LaY₀.₆₂₅Ti₀.₃₇₅O₃ in Pnma, No. 62, configurationally random alloy by HSE06 → calculated energy gap 2.46 eV
Y5ScN6 in C2/m, Zr on Sc's site, in the growth that favours it most by r²SCAN with HSE06 band edges (remark: Its formation energy is below zero at every Fermi level, so either the crystal takes up this defect in bulk, or a competing phase that would limit it isn't listed) → defect formation energy at the valence band maximum (q = +1) -1.75 eV, defect formation energy at the valence band maximum (q = 0) -0.69 eV
Rb₂ZnH₄(100) surface in Pnma, No. 62, top layer Rb, then H by r2SCAN → occupied surface-state energy relative to the VBM 0.15 eV, average surface stress (f_xx + f_yy)/2 (positive in tension) 0.1 N/m
Cu₂O (cuprous oxide) in Pn3̄m, No. 224, H interstitial neighboring a vacancy on the O sublattice by HSE06 (remark: the atom fills the vacancy; shallow levels aren't counted) → highest thermodynamically stable charge state 1 e
CuMgInTe₃ in Cm, No. 8, Mg on the Cu site, in the growth regime where the defect forms most readily by r²SCAN+rVV10 with HSE06 band edges → ΔH_f (E_F = E_VBM + E_g/2) 0.29 eV
Gd0.625Y0.375NbO4 in C2/c, random alloy by r2SCAN → V/N 12.6 Å^3/atom
Zr₃TiO₈ in I4̄2m, No. 121, Ti on the Zr site, 4d position, fractional coordinates 0, 0.5, 0.25 by DD-RSH-CAM → triple donor level (2+/3+) above E_v 1.39 eV, triple donor level (2+/3+) below E_c 4.74 eV, transition level (0/2+) above E_v 1.59 eV, transition level (0/2+) below E_c 4.55 eV, acceptor level (−/0) above E_v 4.09 eV, acceptor level (−/0) below E_c 2.05 eV
Ti₈CN₇(311) surface in Fm3̄m, No. 225, top layer half a layer of Ti, then 4 N and, on the other side, top layer half a layer of Ti, then CN₃ by r2SCAN → surface energy γ̄ (mean of top and bottom surfaces) 2.73 J/m², half the trace of the mean surface stress tensor (tensile positive) 0.9 N/m
GaP₀.₆₂₂Sb₀.₃₇₈ in F4̄3m, No. 216, configurationally random alloy by r²SCAN+rVV10 → mixing energy 54.2 meV per atom, interaction parameter Ω 0.461 eV per shared site, density 4.89 g/cm³, volume in excess of the Vegard's law prediction -0.3 %
monoclinic HfO2 in P21/c, Sc on Hf's site next to Si on Hf's site by PBE0 → complex binding energy (energy cost of separating the pair) for Sc_Hf⁻ + Si_Hf⁺ → (Sc_Hf–Si_Hf)⁰ 0.63 eV, complex binding energy (energy cost of separating the pair) for Sc_Hf⁻ + Si_Hf⁰ → (Sc_Hf–Si_Hf)⁻ 0.26 eV, complex binding energy (energy cost of separating the pair) for Sc_Hf⁻ + Si_Hf⁻ → (Sc_Hf–Si_Hf)²⁻ 0.15 eV
C₃H₉AsN₆O₄(010) surface in P1̄, No. 2, top layer H, then N by r²SCAN+rVV10 → average surface stress (f_xx + f_yy)/2 (positive in tension) 0.0 N/m
C14 WBe₂(101̄1) surface in P6₃/mmc, No. 194, top layer W, then 2 Be by r2SCAN → work function Φ 4.03 eV
ZnSiAsP in I2₁2₁2₁, No. 24, vacancy on the As sublattice, in the growth regime where the defect forms most readily by r²SCAN with HSE06 band edges → ΔH_f (E_F = E_VBM + E_g/2) 2.44 eV
B2 ScAl in Pm-3m, dilute Au solute by r2SCAN (remark: it replaces Al; with a chemical potential of -0.76 eV for the replaced atom) → solution energy relative to the elemental solute -1.23 eV
Ba2SiSe4 in P21/m, Si on Se's site, site 2e at 0.59 0.25 0.36 by r²SCAN+rVV10 with HSE06 band edges → photoluminescence linewidth at 300 K for recombination of a valence-band hole with the defect in charge state -1 0.37 eV
dolomite CaMg(CO3)2 in R-3, Cl on O's site, in the growth that favours it most by r²SCAN with HSE06 band edges → defect formation energy at the valence band maximum (q = +1) -0.35 eV, defect formation energy at the valence band maximum (q = 0) 3.93 eV, defect formation energy at the valence band maximum (q = -1) 8.51 eV
cubic indium nitride, substitutional Si impurity at the N site by HSE06 (remark: further charges may be stable) → triple donor level (2+/3+) above E_v 0.42 eV, triple donor level (2+/3+) below E_c 0.05 eV, double donor level (+/2+) above E_v 0.45 eV, double donor level (+/2+) below E_c 0.02 eV, donor level (0/+) above E_v 0.47 eV, donor level (0/+) below E_c 0.00 eV
stannite Ag₂CdGeSe₄, substitutional N impurity at the Se site, in the growth regime where the defect forms most readily by r²SCAN+rVV10 with HSE06 band edges → ΔH_f (E_F = E_VBM + E_g/2) 3.01 eV
CaC₂ (calcium carbide) in I4/mmm, No. 139, (310)-oriented surface, top layer half a layer of CaC₂, then CaC₂ by r2SCAN → surface energy σ 0.76 J/m²
Fe₇Co(101) surface in P4/mmm, No. 123, top layer half a layer of Fe, then 2 Fe and FeCo by r2SCAN → work function Φ 3.92 eV
BaSe2 in C2/c, Cl on Se's site, in the growth that favours it most by r²SCAN+rVV10 with HSE06 band edges → ΔH_f (E_F = E_VBM + E_g/2) 0.66 eV
Ba₂CuWO₆(112) surface in I4/mmm, No. 139, top layer half a layer of O, then O by r2SCAN → surface relaxation Δz of the outer O atoms (relative to the slab center, outward positive) -0.12 Å
LaHPo in P6̄m2, No. 187, vacancy on the Po sublattice, in the growth regime where the defect forms most readily by r²SCAN with HSE06 band edges (remark: further charges may be stable) → ΔH_f (E_F = E_VBM + E_g/2) 0.64 eV
zinc-blende indium phosphide, In-vacancy-assisted migration of In-site Mg, q = -4 by r2SCAN (remark: The guest and the vacancy have formal charges of one sign, so they may repel, and be kept together only by the definition; In r2SCAN a form with the empty site further from the guest, or the host further rearranged, lies up to 0.2 eV below the lowest compact form; this method missed its lab check) → migration energy barrier for 3D percolation 1.62 eV